DFT results

GaP (P63/mmc, #194) / DFT (LDA) / DOS within ~0.2 eV of EF 0.359 states/eV per atom / mean magnitude of the group velocity on the Fermi surface 7.773 10⁵ m/s / energy difference ΔE with respect to the wurtzite phase 381.8 meV/atom
Cu2NiCo (P3m1, #156), -3% biaxial strain in the (0001) plane, other dimensions held / DFT-PBE / DOS within ~0.2 eV of EF 0.885 states/eV per atom / mean magnitude of the group velocity on the Fermi surface 3.251 10⁵ m/s / near-EF spin polarization -62.77 % / largest local spin magnetic moment μ_spin 1.596 μB / strain energy 29.81 meV/atom / average in-plane normal stress (+ tensile, − compressive) -15.07 GPa
MoReO6 (P4/mmm, #123), +2% biaxial strain in the (001) plane / DFT-r2SCAN / DOS within ~0.2 eV of EF 0.164 states/eV per atom / strain energy 21.61 meV/atom / average in-plane normal stress (+ tensile, − compressive) 12.07 GPa
ZnB2CSi (Pmn21, #31), at 3 GPa / DFT-PBEsol / DOS within ~0.2 eV of EF 0.127 states/eV per atom
PdNiSi2 (Pmc21, #26) / DFT-PBEsol / DOS within ~0.2 eV of EF 0.265 states/eV per atom
FePd (Pm-3m, #221) / DFT (LDA) (remark: not the ground state) / DOS within ~0.2 eV of EF 1.510 states/eV per atom / mean magnitude of the group velocity on the Fermi surface 2.747 10⁵ m/s / near-EF spin polarization -85.01 % / largest local spin magnetic moment μ_spin 2.937 μB; vs lab value: FePd (CuAu (L1_0) type, ordered, P4/mmm): ordered moment = 2.9 μB (for Fe, extrapolated to 0 K, neutron diffraction and magnetization)
CoPt3GeSi3 (Pm, #6), on the lattice of Pt3PdGeSi3 / revTPSS / DOS within ~0.2 eV of EF 0.311 states/eV per atom
Ge2SbAuTe5 (P3m1, #156), -2% biaxial strain in the (0001) plane / DFT (LDA) / DOS within ~0.2 eV of EF 0.612 states/eV per atom
MoHf2N3 (Immm, #71) / vdW-DF-cx / DOS within ~0.2 eV of EF 0.382 states/eV per atom
AlCNi3 (Pm-3m) / TPSS / DOS within ~0.2 eV of EF 0.414 states/eV per atom
Ni2CoFe3 (P3m1, #156) / BLYP / DOS within ~0.2 eV of EF 1.289 states/eV per atom / near-EF spin polarization -0.76 % / largest local spin magnetic moment μ_spin 2.292 μB
AuAg2Mg (Fm-3m, #225) / r²SCAN+rVV10 / DOS within ~0.2 eV of EF 0.283 states/eV per atom / mean magnitude of the group velocity on the Fermi surface 12.97 10⁵ m/s
Mg4AuBi2Sb3 (Pm), +1.2% uniaxial strain along [100] / DFT (LDA) (remark: doubtful) / DOS within ~0.2 eV of EF 0.090 states/eV per atom
Mo (Im-3m), at 1.5 GPa / DFT-PBEsol / DOS within ~0.2 eV of EF 0.616 states/eV per atom / mean magnitude of the group velocity on the Fermi surface 8.051 10⁵ m/s
In3Au2Cu (P3m1, #156) / DFT-PBE / DOS within ~0.2 eV of EF 0.376 states/eV per atom
Au4ScY3 (Im-3m, #229) / DFT-PBE / DOS within ~0.2 eV of EF 0.642 states/eV per atom / GH 28.55 GPa / Hill-averaged Young's modulus 77.39 GPa / single-crystal elastic constant C11 116.2 GPa / single-crystal elastic constant C12 75.66 GPa / single-crystal elastic constant C44 35.95 GPa
orthorhombic NiGe (Pnma, #62), -1.5% uniaxial strain along [001] / PBE+rVV10L / DOS within ~0.2 eV of EF 0.276 states/eV per atom
MgMo4Al (C2/m), -1.2% biaxial strain in the (001) plane / DFT-PBE / DOS within ~0.2 eV of EF 0.787 states/eV per atom
InNaI4 (P3m1, #156) / DFT (LDA) / DOS within ~0.2 eV of EF 0.506 states/eV per atom / GH 4.50 GPa / Hill-averaged Young's modulus 12.75 GPa / single-crystal elastic constant C11 30.30 GPa / single-crystal elastic constant C12 23.60 GPa / single-crystal elastic constant C13 21.65 GPa
V2S3Se (P3m1) / vdW-DF-C09 / DOS within ~0.2 eV of EF 0.541 states/eV per atom / near-EF spin polarization -25.62 % / largest local spin magnetic moment μ_spin 0.784 μB
Sn2Au2CuAg (Immm, #71), +0.75% uniaxial strain along [001] / PBE+D3(BJ) / DOS within ~0.2 eV of EF 0.340 states/eV per atom
ordered Zr0.2Ti0.8N (R-3m, #166) / DFT-PBEsol / DOS within ~0.2 eV of EF 0.401 states/eV per atom
Os2FeSn (Fm-3m) / DFT-PBEsol / DOS within ~0.2 eV of EF 0.852 states/eV per atom / mean magnitude of the group velocity on the Fermi surface 3.133 10⁵ m/s / near-EF spin polarization 30.70 % / largest local spin magnetic moment μ_spin 3.066 μB
CdSnSeTe (R3m, #160), on the lattice of SnGeSeTe / rVV10 / DOS within ~0.2 eV of EF 0.143 states/eV per atom / mean magnitude of the group velocity on the Fermi surface 4.880 10⁵ m/s
Ga2Cr3Mo3 (R32, #155), on the lattice of Mo3Cr3Si2 / DFT-r2SCAN / DOS within ~0.2 eV of EF 0.578 states/eV per atom
Ni5Pt2Fe (P4/mmm, #123), -1.5% biaxial strain in the (001) plane / DFT (LDA) / DOS within ~0.2 eV of EF 1.317 states/eV per atom / near-EF spin polarization -50.41 % / largest local spin magnetic moment μ_spin 2.813 μB
Re3LaSi2 (P6/mmm, #191), +3% biaxial strain in the (0001) plane, other dimensions held / DFT-PBE (remark: doubtful: the k-mesh, or the interpolation on it, may be too coarse) / DOS within ~0.2 eV of EF 0.830 states/eV per atom
AlB2-type HfB2, +1.6% uniaxial strain along [0001], other dimensions held / DFT (LDA) / DOS within ~0.2 eV of EF 0.098 states/eV per atom / strain energy 3.070 meV/atom / σ (uniaxial, tension positive) 7.578 GPa
L10 FeNi (P4/mmm, #123), started as Cmmm / DFT-PBE / DOS within ~0.2 eV of EF 0.620 states/eV per atom / mean magnitude of the group velocity on the Fermi surface 4.704 10⁵ m/s / near-EF spin polarization -28.61 % / largest local spin magnetic moment μ_spin 2.561 μB; vs lab value: Fe0.5Ni0.5 (alloy, Fm-3m): ordered moment = 2.6 μB (for Fe, neutron diffraction and magnetometry)
GaInNSb (R3m, #160), +0.8% biaxial strain in the (10-10) plane / DFT-PBEsol / DOS within ~0.2 eV of EF 0.240 states/eV per atom / average in-plane normal stress (+ tensile, − compressive) 0.772 GPa
B2 IrAl (Pm-3m), -3% uniaxial strain along [111], other dimensions held / DFT-PBE (remark: doubtful) / DOS within ~0.2 eV of EF 0.223 states/eV per atom
CoWGe (P3112, #151) / DFT (LDA) / DOS within ~0.2 eV of EF 0.811 states/eV per atom